At the HSE level, an Ag atom occupying an Au lattice site (AgAu) in rhombohedral HfAuN (No. 166) (1 out of 8) shows a substitution energy of 0.55 eV.